Simulation summary

## Cs2Sc2Sb2O7 in P-3m1
r2SCAN results
electron density of states mass: 1.4 m_e
effective density of conduction states at 300 K: 4.1e+19 per cm³
distance to the next conduction band: 0.85 eV
hole mass: 6.5 m_e
hole density of states mass: 6.4 m_e
effective density of valence states at 300 K: 4.1e+20 per cm³

## Cs2TiF5 in Pmmm, orthorhombic
r²SCAN+U results
electron density of states mass: 18 m_e
effective density of conduction states at 300 K: 2e+21 per cm³
distance to the next conduction band of its spin: 0.14 eV
hole density of states mass: 29 m_e
effective density of valence states at 300 K: 4e+21 per cm³

## CsPb(BF4)3 in Cm
r2SCAN results
electron density of states mass: 6.9 m_e
effective density of conduction states at 300 K: 4.5e+20 per cm³
distance to the next conduction band: 0.08 eV
hole mass: 15 m_e
hole density of states mass: 18 m_e
effective density of valence states at 300 K: 1.9e+21 per cm³

## RbK2TlBr6 in R3
r²SCAN+rVV10 results
electron density of states mass: 1.1 m_e
effective density of conduction states at 300 K: 2.8e+19 per cm³
distance to the next conduction band: 3.45 eV
hole mass: 21 m_e
hole density of states mass: 26 m_e
effective density of valence states at 300 K: 3.3e+21 per cm³

## Ba2HTeF in I-4m2, tetragonal
r²SCAN+rVV10 results
electron density of states mass: 0.69 m_e
effective density of conduction states at 300 K: 1.4e+19 per cm³
distance to the next conduction band: 1.18 eV
hole mass: 1.1 m_e
hole density of states mass: 13 m_e
effective density of valence states at 300 K: 1.2e+21 per cm³

## InCrSnF6 in P3m1, trigonal
r²SCAN+U+rVV10 results
electron density of states mass: 1.5 m_e
effective density of conduction states at 300 K: 4.4e+19 per cm³
distance to the next conduction band of its spin: 0.31 eV
distance to the conduction bottom of the other spin: 0.85 eV
hole mass: 8.6 m_e
hole density of states mass: 7.4 m_e

## Nd2O2(O2) in C2/m, monoclinic
r2SCAN results
electron density of states mass: 1.6 m_e
effective density of conduction states at 300 K: 5e+19 per cm³
distance to the next conduction band: 0.60 eV
hole mass: 1.6 m_e
hole density of states mass: 3.5 m_e
effective density of valence states at 300 K: 1.7e+20 per cm³

## C30H24Mo4N6Ni2O14 in P-1
r²SCAN+rVV10 results
electron density of states mass: 3.9 m_e
effective density of conduction states at 300 K: 1.9e+20 per cm³
distance to the next conduction band of its spin: 0.06 eV
distance to the conduction bottom of the other spin: 0.02 eV
hole mass: 9.1 m_e
hole density of states mass: 4.1 m_e